| compound | system | functional | remark | result |
|---|---|---|---|---|
| a-GaZnO (Ga:Zn = 2:1) | O atom (neighbours Ga at 1.83 Å (which has 4 O), Ga at 1.84 Å (5 O), Zn at 2.16 Å (6 O)), pristine, quenched model 1, 1 eV broadening, energies calibrated against the measured ZnO peak | LAK with a full core hole on r2SCAN geometries | such values missed their lab check; a learned potential made the glass | onset of the O K-edge absorption (where the cross-section reaches 0.25 Mb) 532.51 eV; centroid of the O K-edge absorption (over 528 to 548 eV) 538.95 eV; peak energy of the O K-edge absorption (1st of 3 peaks) 534.6 eV; peak energy of the O K-edge absorption (2nd of 3 peaks) 538.9 eV; peak energy of the O K-edge absorption (3rd of 3 peaks) 545.9 eV |
| a-InZnO (In:Zn = 2:1) | O atom (neighbours Zn at 1.93 Å (which has 4 O), Zn at 2.02 Å (4 O), Zn at 2.06 Å (4 O), In at 2.14 Å (5 O)), pristine, quenched model 8, 1 eV broadening, energies calibrated against the measured ZnO peak | LAK with a full core hole on r2SCAN geometries | such values missed their lab check; a learned potential made the glass | onset of the O K-edge absorption (where the cross-section reaches 0.25 Mb) 532.12 eV; centroid of the O K-edge absorption (over 528 to 548 eV) 538.33 eV; peak energy of the O K-edge absorption (1st of 2 peaks) 534.2 eV; peak energy of the O K-edge absorption (2nd of 2 peaks) 545.5 eV |
| amorphous In-Ga oxide (In:Ga = 1:1) | O atom (neighbours Ga at 1.84 Å (which has 4 O), Ga at 1.86 Å (4 O), In at 2.16 Å (5 O); 3.61 Å from the defect) at an O vacancy (charge +2; the missing O was bonded to 1 In and 2 Ga; nearest metals Ga at 1.8 Å, In at 1.9 Å, Ga at 2.9 Å, Ga at 3.2 Å and In at 3.7 Å), 1 eV broadening, energy scale calibrated to ZnO's measured peak | LAK with a full core hole on r2SCAN geometries | such values missed their lab check; a learned potential made the glass | onset of the O K-edge absorption (where the cross-section reaches 0.25 Mb) 532.37 eV; centroid of the O K-edge absorption (over 528 to 548 eV) 538.76 eV; peak energy of the O K-edge absorption (1st of 3 peaks) 534.1 eV; peak energy of the O K-edge absorption (2nd of 3 peaks) 537.2 eV; peak energy of the O K-edge absorption (3rd of 3 peaks) 542.9 eV |
| amorphous In-Ga oxide (In:Ga = 1:5) | O atom (neighbours Ga at 1.89 Å (which has 4 O), Ga at 1.90 Å (4 O), Ga at 2.02 Å (4 O); 1.98 Å from the defect) at an O vacancy (charge 0; the missing O was bonded to 3 Ga; nearest metals Ga at 1.5 Å, Ga at 1.7 Å, Ga at 1.9 Å, Ga at 3.6 Å and Ga at 3.6 Å), 1 eV broadening, energy scale calibrated to ZnO's measured peak | LAK with a full core hole on r2SCAN geometries | such values missed their lab check; a learned potential made the glass | onset of the O K-edge absorption (where the cross-section reaches 0.25 Mb) 531.60 eV; centroid of the O K-edge absorption (over 528 to 548 eV) 538.82 eV; peak energy of the O K-edge absorption (1st of 5 peaks) 532.9 eV; peak energy of the O K-edge absorption (2nd of 5 peaks) 534.5 eV; peak energy of the O K-edge absorption (3rd of 5 peaks) 538.1 eV; peak energy of the O K-edge absorption (4th of 5 peaks) 540.3 eV |
| amorphous In-Ga oxide (In:Ga = 1:2) | O atom (of a hydroxyl; neighbours Ga at 1.88 Å (which has 4 O), Ga at 1.91 Å (5 O); H at 0.984 Å; 0.98 Å from the defect) at interstitial H (charge +1; as a hydroxyl; nearest metals Ga at 2.6 Å, Ga at 2.6 Å, Ga at 2.7 Å, Ga at 3.1 Å and In at 3.3 Å), 1 eV broadening, energy scale calibrated to ZnO's measured peak | r2SCAN with half a core hole | such values missed their lab check; a learned potential made the glass; includes a lasting rearrangement of the glass | onset of the O K-edge absorption (where the cross-section reaches 0.25 Mb) 534.72 eV; centroid of the O K-edge absorption (over 528 to 548 eV) 540.51 eV; peak energy of the O K-edge absorption (1st of 2 peaks) 538.2 eV; peak energy of the O K-edge absorption (2nd of 2 peaks) 540.2 eV |
| a-In–Ga–Zn–O with cation ratio In:Ga:Zn = 2:1:2 | O atom (neighbours In at 2.06 Å (which has 6 O), In at 2.08 Å (5 O), Zn at 2.09 Å (5 O), Zn at 2.20 Å (5 O)), pristine, quenched model 5, 1 eV broadening, energies calibrated against the measured ZnO peak | r2SCAN with a full core hole | such values missed their lab check; a learned potential made the glass | onset of the O K-edge absorption (where the cross-section reaches 0.25 Mb) 531.39 eV; centroid of the O K-edge absorption (over 528 to 548 eV) 538.49 eV; peak energy of the O K-edge absorption (1st of 3 peaks) 534.7 eV; peak energy of the O K-edge absorption (2nd of 3 peaks) 537.9 eV; peak energy of the O K-edge absorption (3rd of 3 peaks) 540.6 eV |
| amorphous In-Zn oxide (In:Zn = 1:5) | O atom (neighbours Zn at 2.01 Å (which has 4 O), Zn at 2.01 Å (4 O), In at 2.16 Å (5 O), In at 2.27 Å (6 O)), defect-free, quenched sample 1, 1 eV broadening, energy scale calibrated to ZnO's measured peak | LAK with a full core hole on r2SCAN geometries | such values missed their lab check; a learned potential made the glass | onset of the O K-edge absorption (where the cross-section reaches 0.25 Mb) 531.65 eV; centroid of the O K-edge absorption (over 528 to 548 eV) 538.22 eV; peak energy of the O K-edge absorption (1st of 2 peaks) 533.8 eV; peak energy of the O K-edge absorption (2nd of 2 peaks) 536.8 eV |
| a-In–Ga–Zn–O with cation ratio In:Ga:Zn = 2:3:1 | O atom (neighbours Ga at 1.83 Å (which has 4 O), Ga at 1.91 Å (5 O), Zn at 1.91 Å (4 O); 1.79 Å from the defect) at an O vacancy (charge +2; the missing O was bonded to 1 In, 1 Ga and 1 Zn; nearest metals Zn at 1.7 Å, Ga at 1.9 Å, In at 2.3 Å, Ga at 3.5 Å and Ga at 3.8 Å), spectral broadening 1 eV, measured ZnO peak used as the energy calibration standard | r2SCAN with half a core hole | such values missed their lab check; a learned potential made the glass | onset of the O K-edge absorption (where the cross-section reaches 0.25 Mb) 532.40 eV; centroid of the O K-edge absorption (over 528 to 548 eV) 539.09 eV; peak energy of the O K-edge absorption (1st of 3 peaks) 535.9 eV; peak energy of the O K-edge absorption (2nd of 3 peaks) 538.0 eV; peak energy of the O K-edge absorption (3rd of 3 peaks) 540.6 eV |
| a-GaZnO (Ga:Zn = 5:1) | O atom (neighbours Ga at 1.81 Å (which has 4 O), Zn at 1.88 Å (3 O), Zn at 1.96 Å (4 O)), pristine, quenched model 6, 1 eV broadening, energies calibrated against the measured ZnO peak | LAK with a full core hole on r2SCAN geometries | such values missed their lab check; a learned potential made the glass | onset of the O K-edge absorption (where the cross-section reaches 0.25 Mb) 532.26 eV; centroid of the O K-edge absorption (over 528 to 548 eV) 538.80 eV; peak energy of the O K-edge absorption (1st of 4 peaks) 534.2 eV; peak energy of the O K-edge absorption (2nd of 4 peaks) 536.1 eV; peak energy of the O K-edge absorption (3rd of 4 peaks) 540.7 eV; peak energy of the O K-edge absorption (4th of 4 peaks) 546.2 eV |
| a-In–Ga–Zn–O with cation ratio In:Ga:Zn = 3:2:1 | O atom (neighbours Ga at 1.80 Å (which has 4 O), Zn at 1.91 Å (5 O), Zn at 1.92 Å (4 O)), pristine, quenched model 5, 1 eV broadening, energies calibrated against the measured ZnO peak | r2SCAN with a full core hole | such values missed their lab check; a learned potential made the glass | onset of the O K-edge absorption (where the cross-section reaches 0.25 Mb) 532.49 eV; centroid of the O K-edge absorption (over 528 to 548 eV) 538.58 eV; peak energy of the O K-edge absorption (1st of 2 peaks) 535.6 eV; peak energy of the O K-edge absorption (2nd of 2 peaks) 539.6 eV |
| low-density a-InGaZnO4 model with ρ = 5.24 g·cm⁻³ | O atom (of a hydroxyl; neighbours Zn at 1.96 Å (which has 4 O), In at 2.13 Å (5 O); H at 0.966 Å; 0.97 Å from the defect) at interstitial H (charge +1; as a hydroxyl; nearest metals Zn at 2.5 Å, In at 2.7 Å, Ga at 3.2 Å, Ga at 3.4 Å and Zn at 3.5 Å), spectral broadening 1 eV, measured ZnO peak used as the energy calibration standard | LAK with a full core hole on r2SCAN geometries | such values missed their lab check; a learned potential made the glass | onset of the O K-edge absorption (where the cross-section reaches 0.25 Mb) 533.23 eV; centroid of the O K-edge absorption (over 528 to 548 eV) 539.28 eV; peak energy of the O K-edge absorption (1st of 4 peaks) 535.4 eV; peak energy of the O K-edge absorption (2nd of 4 peaks) 539.1 eV; peak energy of the O K-edge absorption (3rd of 4 peaks) 542.9 eV; peak energy of the O K-edge absorption (4th of 4 peaks) 545.5 eV |
| amorphous In-Ga-Zn oxide (In:Ga:Zn = 5:1:3) | O atom (neighbours In at 2.07 Å (which has 5 O), In at 2.18 Å (6 O), In at 2.23 Å (5 O), In at 2.47 Å (6 O)), defect-free, quenched sample 6, 1 eV broadening, energy scale calibrated to ZnO's measured peak | LAK with a full core hole on r2SCAN geometries | such values missed their lab check; a learned potential made the glass | onset of the O K-edge absorption (where the cross-section reaches 0.25 Mb) 530.93 eV; centroid of the O K-edge absorption (over 528 to 548 eV) 538.25 eV; peak energy of the O K-edge absorption (1st of 3 peaks) 532.5 eV; peak energy of the O K-edge absorption (2nd of 3 peaks) 536.6 eV; peak energy of the O K-edge absorption (3rd of 3 peaks) 539.7 eV |
| amorphous In-Ga-Zn oxide (In:Ga:Zn = 1:4:1) | O atom (neighbours Zn at 1.91 Å (which has 4 O), In at 2.11 Å (5 O), In at 2.19 Å (6 O)), defect-free, quenched sample 4, 1 eV broadening, energy scale calibrated to ZnO's measured peak | LAK with a full core hole on r2SCAN geometries | such values missed their lab check; a learned potential made the glass | onset of the O K-edge absorption (where the cross-section reaches 0.25 Mb) 531.30 eV; centroid of the O K-edge absorption (over 528 to 548 eV) 538.01 eV; peak energy of the O K-edge absorption (1st of 4 peaks) 533.1 eV; peak energy of the O K-edge absorption (2nd of 4 peaks) 536.6 eV; peak energy of the O K-edge absorption (3rd of 4 peaks) 539.6 eV; peak energy of the O K-edge absorption (4th of 4 peaks) 543.9 eV |
| a-InZnO (In:Zn = 5:1) | O atom (neighbours In at 2.14 Å (which has 5 O), In at 2.18 Å (6 O), In at 2.18 Å (6 O), In at 2.37 Å (6 O); 3.35 Å from the defect) at an O vacancy (charge +2; the missing O was bonded to 2 In and 1 Zn; nearest metals Zn at 2.1 Å, In at 2.5 Å, In at 2.5 Å, Zn at 2.6 Å and In at 3.4 Å), spectral broadening 1 eV, measured ZnO peak used as the energy calibration standard | LAK with a full core hole on r2SCAN geometries | such values missed their lab check; a learned potential made the glass | onset of the O K-edge absorption (where the cross-section reaches 0.25 Mb) 531.42 eV; centroid of the O K-edge absorption (over 528 to 548 eV) 538.23 eV; peak energy of the O K-edge absorption (1st of 3 peaks) 532.9 eV; peak energy of the O K-edge absorption (2nd of 3 peaks) 537.0 eV; peak energy of the O K-edge absorption (3rd of 3 peaks) 546.1 eV |
| amorphous In-Ga-Zn oxide (In:Ga:Zn = 2:1:3) | O atom (neighbours Ga at 1.91 Å (which has 4 O), Zn at 2.02 Å (4 O), Zn at 2.07 Å (4 O), In at 2.21 Å (6 O)), defect-free, quenched sample 3, 1 eV broadening, energy scale calibrated to ZnO's measured peak | r2SCAN with a full core hole | such values missed their lab check; a learned potential made the glass | onset of the O K-edge absorption (where the cross-section reaches 0.25 Mb) 532.32 eV; centroid of the O K-edge absorption (over 528 to 548 eV) 538.32 eV; peak energy of the O K-edge absorption (1st of 2 peaks) 534.3 eV; peak energy of the O K-edge absorption (2nd of 2 peaks) 536.9 eV |
| a-In–Ga–Zn–O with cation ratio In:Ga:Zn = 1:1:2 | O atom (of a hydroxyl; neighbours Zn at 2.03 Å (which has 4 O), Zn at 2.11 Å (5 O), In at 2.18 Å (6 O); H at 0.983 Å; 0.98 Å from the defect) at interstitial H (charge +1; as a hydroxyl; nearest metals In at 2.5 Å, Zn at 2.5 Å, Zn at 2.5 Å, Ga at 2.9 Å and In at 3.2 Å), spectral broadening 1 eV, measured ZnO peak used as the energy calibration standard | r2SCAN with half a core hole | such values missed their lab check; a learned potential made the glass | onset of the O K-edge absorption (where the cross-section reaches 0.25 Mb) 533.89 eV; centroid of the O K-edge absorption (over 528 to 548 eV) 539.91 eV; peak energy of the O K-edge absorption (1st of 2 peaks) 536.1 eV; peak energy of the O K-edge absorption (2nd of 2 peaks) 538.4 eV |
| a-In–Ga–Zn–O with cation ratio In:Ga:Zn = 1:3:2 | O atom (of a hydroxyl; neighbours Ga at 1.88 Å (which has 5 O), In at 2.59 Å (6 O); H at 0.968 Å; 0.97 Å from the defect) at interstitial H (charge +1; as a hydroxyl; nearest metals Ga at 2.4 Å, Zn at 2.6 Å, In at 3.0 Å, Ga at 3.1 Å and Zn at 3.3 Å), spectral broadening 1 eV, measured ZnO peak used as the energy calibration standard | r2SCAN with a full core hole | such values missed their lab check; a learned potential made the glass | onset of the O K-edge absorption (where the cross-section reaches 0.25 Mb) 533.02 eV; centroid of the O K-edge absorption (over 528 to 548 eV) 538.93 eV; peak energy of the O K-edge absorption (1st of 2 peaks) 536.2 eV; peak energy of the O K-edge absorption (2nd of 2 peaks) 538.3 eV |
| a-In–Ga–Zn–O with cation ratio In:Ga:Zn = 2:1:1 | O atom (neighbours In at 2.12 Å (which has 5 O), In at 2.19 Å (6 O), In at 2.20 Å (6 O), In at 2.24 Å (6 O)), pristine, quenched model 8, 1 eV broadening, energies calibrated against the measured ZnO peak | r2SCAN with half a core hole | such values missed their lab check; a learned potential made the glass | onset of the O K-edge absorption (where the cross-section reaches 0.25 Mb) 531.89 eV; centroid of the O K-edge absorption (over 528 to 548 eV) 538.24 eV; peak energy of the O K-edge absorption (1st of 3 peaks) 533.6 eV; peak energy of the O K-edge absorption (2nd of 3 peaks) 537.5 eV; peak energy of the O K-edge absorption (3rd of 3 peaks) 541.7 eV |
| amorphous In-Ga-Zn oxide (In:Ga:Zn = 1:1:4) | O atom (neighbours Zn at 1.95 Å (which has 4 O), Zn at 1.98 Å (4 O), Zn at 1.98 Å (4 O), Zn at 1.99 Å (4 O)), defect-free, quenched sample 2, rearranged to a lower form, 1 eV broadening, energy scale calibrated to ZnO's measured peak | LAK with a full core hole on r2SCAN geometries | such values missed their lab check; a learned potential made the glass | onset of the O K-edge absorption (where the cross-section reaches 0.25 Mb) 532.16 eV; centroid of the O K-edge absorption (over 528 to 548 eV) 538.59 eV; peak energy of the O K-edge absorption (1st of 4 peaks) 535.1 eV; peak energy of the O K-edge absorption (2nd of 4 peaks) 537.1 eV; peak energy of the O K-edge absorption (3rd of 4 peaks) 542.9 eV; peak energy of the O K-edge absorption (4th of 4 peaks) 545.1 eV |
| a-InGaO (In:Ga = 2:1) | O atom (neighbours Ga at 1.84 Å (which has 5 O), In at 2.10 Å (5 O), In at 2.52 Å (7 O), In at 2.57 Å (6 O)), pristine, quenched model 4, 1 eV broadening, energies calibrated against the measured ZnO peak | r2SCAN with half a core hole | such values missed their lab check; a learned potential made the glass | onset of the O K-edge absorption (where the cross-section reaches 0.25 Mb) 531.33 eV; centroid of the O K-edge absorption (over 528 to 548 eV) 538.62 eV; peak energy of the O K-edge absorption (1st of 3 peaks) 533.0 eV; peak energy of the O K-edge absorption (2nd of 3 peaks) 537.7 eV; peak energy of the O K-edge absorption (3rd of 3 peaks) 541.5 eV |
| a-In–Ga–Zn–O with cation ratio In:Ga:Zn = 1:2:1 | O atom (neighbours Ga at 1.85 Å (which has 4 O), Zn at 1.88 Å (4 O), In at 2.09 Å (5 O)), quenched structure 8 without defects, reorganized into a lower-energy form, spectrum broadened by 1 eV, energy scale aligned using the measured ZnO peak | r2SCAN with a full core hole | such values missed their lab check; a learned potential made the glass | onset of the O K-edge absorption (where the cross-section reaches 0.25 Mb) 532.15 eV; centroid of the O K-edge absorption (over 528 to 548 eV) 538.49 eV; peak energy of the O K-edge absorption (1st of 4 peaks) 534.4 eV; peak energy of the O K-edge absorption (2nd of 4 peaks) 536.4 eV; peak energy of the O K-edge absorption (3rd of 4 peaks) 539.9 eV; peak energy of the O K-edge absorption (4th of 4 peaks) 545.2 eV |
| a-GaZnO (Ga:Zn = 1:1) | O atom (neighbours Ga at 1.84 Å (which has 4 O), Ga at 1.86 Å (4 O), Zn at 1.95 Å (4 O)), pristine, quenched model 6, 1 eV broadening, energies calibrated against the measured ZnO peak | r2SCAN with half a core hole | such values missed their lab check; a learned potential made the glass | onset of the O K-edge absorption (where the cross-section reaches 0.25 Mb) 532.97 eV; centroid of the O K-edge absorption (over 528 to 548 eV) 539.14 eV; peak energy of the O K-edge absorption (the only peak) 537.5 eV |
| a-InZnO (In:Zn = 1:3) | O atom (neighbours Zn at 1.90 Å (which has 4 O), Zn at 1.94 Å (4 O), In at 2.11 Å (5 O), Zn at 2.44 Å (5 O)), pristine, quenched model 7, 1 eV broadening, energies calibrated against the measured ZnO peak | LAK with a full core hole on r2SCAN geometries | such values missed their lab check; a learned potential made the glass | onset of the O K-edge absorption (where the cross-section reaches 0.25 Mb) 531.66 eV; centroid of the O K-edge absorption (over 528 to 548 eV) 538.29 eV; peak energy of the O K-edge absorption (1st of 3 peaks) 533.2 eV; peak energy of the O K-edge absorption (2nd of 3 peaks) 536.2 eV; peak energy of the O K-edge absorption (3rd of 3 peaks) 542.7 eV |
| a-InZnO (In:Zn = 1:2) | O atom (neighbours Zn at 1.92 Å (which has 4 O), Zn at 1.92 Å (4 O), Zn at 2.01 Å (4 O), Zn at 2.20 Å (4 O)), pristine, quenched model 3, 1 eV broadening, energies calibrated against the measured ZnO peak | r2SCAN with a full core hole | such values missed their lab check; a learned potential made the glass | onset of the O K-edge absorption (where the cross-section reaches 0.25 Mb) 531.84 eV; centroid of the O K-edge absorption (over 528 to 548 eV) 538.70 eV; peak energy of the O K-edge absorption (the only peak) 534.4 eV |
| amorphous Ga2O3 | O atom (of a hydroxyl; neighbours Ga at 1.83 Å (which has 4 O), Ga at 1.94 Å (4 O); H at 1.006 Å; 1.01 Å from the defect) at interstitial H (charge +1; as a hydroxyl; nearest metals Ga at 2.3 Å, Ga at 2.4 Å, Ga at 2.4 Å, Ga at 2.5 Å and Ga at 2.9 Å), spectral broadening 1 eV, measured ZnO peak used as the energy calibration standard | r2SCAN with half a core hole | such values missed their lab check; a learned potential made the glass | onset of the O K-edge absorption (where the cross-section reaches 0.25 Mb) 534.28 eV; centroid of the O K-edge absorption (over 528 to 548 eV) 540.90 eV; peak energy of the O K-edge absorption (the only peak) 540.7 eV |
| a-GaZnO (Ga:Zn = 1:2) | random O atom, no defects introduced | r2SCAN with a full core hole | such values missed their lab check; a learned potential made the glass | onset of the O K-edge absorption (where the cross-section reaches 0.25 Mb, with 1 eV broadening, calibrated to ZnO's measured peak, mean over 56 sites) 532.43 eV; onset of the O K-edge absorption (where the cross-section reaches 0.25 Mb, with 1 eV broadening, calibrated to ZnO's measured peak, lowest of 56 sites) 531.50 eV; onset of the O K-edge absorption (where the cross-section reaches 0.25 Mb, with 1 eV broadening, calibrated to ZnO's measured peak, highest of 56 sites) 533.28 eV; scatter (1σ) of the onset of the O K-edge absorption (over 56 sites) 0.34 eV; onset of the O K-edge absorption (where the cross-section reaches 0.25 Mb, with 1 eV broadening, calibrated to ZnO's measured peak, mean over the 12 sites where it's bonded to 2 Ga and 1 Zn) 532.59 eV; onset of the O K-edge absorption (where the cross-section reaches 0.25 Mb, with 1 eV broadening, calibrated to ZnO's measured peak, mean over the 5 sites where it's bonded to 2 Ga and 2 Zn) 532.64 eV |
| a-In–Ga–Zn–O with cation ratio In:Ga:Zn = 3:1:1 | O atom (neighbours In at 2.10 Å (which has 6 O), Zn at 2.11 Å (4 O), In at 2.12 Å (5 O), In at 2.23 Å (6 O)), pristine, quenched model 8, 1 eV broadening, energies calibrated against the measured ZnO peak | r2SCAN with half a core hole | such values missed their lab check; a learned potential made the glass | onset of the O K-edge absorption (where the cross-section reaches 0.25 Mb) 531.75 eV; centroid of the O K-edge absorption (over 528 to 548 eV) 538.32 eV; peak energy of the O K-edge absorption (1st of 2 peaks) 533.8 eV; peak energy of the O K-edge absorption (2nd of 2 peaks) 539.2 eV |
| a-In–Ga–Zn–O with cation ratio In:Ga:Zn = 4:1:1 | O atom (of those within 4 Å) whose 1s level changes most at an O vacancy (charge +2) | r2SCAN with a full core hole | such values missed their lab check; a learned potential made the glass; some sites include a lasting rearrangement of the glass | onset of the O K-edge absorption (where the cross-section reaches 0.25 Mb, with 1 eV broadening, calibrated to ZnO's measured peak, mean over 31 sites) 531.52 eV; onset of the O K-edge absorption (where the cross-section reaches 0.25 Mb, with 1 eV broadening, calibrated to ZnO's measured peak, lowest of 31 sites) 530.23 eV; onset of the O K-edge absorption (where the cross-section reaches 0.25 Mb, with 1 eV broadening, calibrated to ZnO's measured peak, highest of 31 sites) 532.61 eV; scatter (1σ) of the onset of the O K-edge absorption (over 31 sites) 0.52 eV; onset of the O K-edge absorption (where the cross-section reaches 0.25 Mb, with 1 eV broadening, calibrated to ZnO's measured peak, mean over the 5 sites where it's bonded to 2 In and 1 Ga) 531.83 eV; onset of the O K-edge absorption (where the cross-section reaches 0.25 Mb, with 1 eV broadening, calibrated to ZnO's measured peak, mean over the 4 sites where it's bonded to 2 In, 1 Ga and 1 Zn) 531.54 eV |
| amorphous Ga-Zn oxide (Ga:Zn = 1:5) | O atom (neighbours Ga at 2.03 Å (which has 5 O), Zn at 2.03 Å (4 O), Zn at 2.07 Å (4 O), Zn at 2.12 Å (4 O)), defect-free, quenched sample 6, 1 eV broadening, energy scale calibrated to ZnO's measured peak | LAK with a full core hole on r2SCAN geometries | such values missed their lab check; a learned potential made the glass | onset of the O K-edge absorption (where the cross-section reaches 0.25 Mb) 531.95 eV; centroid of the O K-edge absorption (over 528 to 548 eV) 538.21 eV; peak energy of the O K-edge absorption (the only peak) 533.9 eV |
| a-In–Ga–Zn–O with cation ratio In:Ga:Zn = 1:3:6 | O atom (neighbours Zn at 1.98 Å (which has 4 O), Zn at 1.99 Å (4 O), Zn at 2.01 Å (4 O), In at 2.18 Å (3 O); 1.54 Å from the defect) at an O vacancy (charge 0; the missing O was bonded to 1 In, 1 Ga and 2 Zn; nearest metals In at 1.6 Å, Ga at 1.9 Å, Zn at 2.1 Å, Zn at 2.1 Å and Zn at 3.5 Å), spectral broadening 1 eV, measured ZnO peak used as the energy calibration standard | LAK with a full core hole on r2SCAN geometries | such values missed their lab check; a learned potential made the glass | onset of the O K-edge absorption (where the cross-section reaches 0.25 Mb) 531.73 eV; centroid of the O K-edge absorption (over 528 to 548 eV) 538.48 eV; peak energy of the O K-edge absorption (1st of 3 peaks) 534.8 eV; peak energy of the O K-edge absorption (2nd of 3 peaks) 542.0 eV; peak energy of the O K-edge absorption (3rd of 3 peaks) 544.7 eV |
| a-InGaO (In:Ga = 3:1) | O atom (neighbours Ga at 1.90 Å (which has 5 O), In at 2.12 Å (5 O), In at 2.18 Å (6 O)), pristine, quenched model 8, 1 eV broadening, energies calibrated against the measured ZnO peak | r2SCAN with a full core hole | such values missed their lab check; a learned potential made the glass | onset of the O K-edge absorption (where the cross-section reaches 0.25 Mb) 531.84 eV; centroid of the O K-edge absorption (over 528 to 548 eV) 538.28 eV; peak energy of the O K-edge absorption (1st of 4 peaks) 533.7 eV; peak energy of the O K-edge absorption (2nd of 4 peaks) 536.2 eV; peak energy of the O K-edge absorption (3rd of 4 peaks) 539.5 eV; peak energy of the O K-edge absorption (4th of 4 peaks) 543.4 eV |